[PBEsol on r2SCAN geometries] molybdenum phosphide (MoP) [P-6m2], Rh impurity, rich limits set by the pure elements or spontaneous vacancies, ignoring other compounds (remark: the same calculation in r2SCAN missed its lab check; this route is in doubt): Mo-rich equilibrium activation enthalpy of diffusion via V_P, with its most stable site as the zero of energy = 4.23 eV, equilibrium activation energy Q for diffusion via P vacancies in the P-rich limit, measured from its lowest-energy site = 8.80 eV